Simulation summary

- Hf<sub>4</sub>FePd<sub>15</sub> in P4/mmm, tetragonal: DFT-r2SCAN volume 15.5 Å³ per atom